Calculated properties

Bi2IrSe5 [P2/m] / r2SCAN+rVV10 / theoretical density: 8.15 g/cc / decomposition energy ΔEd (compound minus competing phases): 100 meV per atom / cohesive energy of the solid: 3.60 eV per atom / DOS at EF: 0.03 per eV per atom
Si8B12P [P-1], nonmagnetic calculation / r2SCAN / theoretical density: 2.43 g/cc / cohesive energy of the solid: 5.53 eV per atom
strontium pernitride (SrN2) [I4/mmm] / r2SCAN / theoretical density: 4.15 g/cc / decomposition energy ΔEd (compound minus competing phases): -185 meV per atom / cohesive energy of the solid: 4.45 eV per atom
Co2O(AsO4) [C2/c] / r2SCAN / theoretical density: 4.92 g/cc / decomposition energy ΔEd (compound minus competing phases): 73 meV per atom / cohesive energy of the solid: 4.58 eV per atom
NbGe3 [F222] / r2SCAN / theoretical density: 7.65 g/cc / decomposition energy ΔEd (compound minus competing phases): 129 meV per atom / cohesive energy of the solid: 4.64 eV per atom / DOS at EF: 0.42 per eV per atom
Mn4N3 [P4/mmm] / r2SCAN / theoretical density: 6.10 g/cc / decomposition energy ΔEd (compound minus competing phases): 1 meV per atom / cohesive energy of the solid: 4.48 eV per atom / DOS at EF: 0.29 per eV per atom
WRh [Pmma], nonmagnetic calculation / r2SCAN / theoretical density: 16.29 g/cc / cohesive energy of the solid: 6.85 eV per atom / DOS at EF: 0.689 per eV per atom
VMo2O5 [Cc] / r2SCAN+U / theoretical density: 5.78 g/cc / decomposition energy ΔEd (compound minus competing phases): 38 meV per atom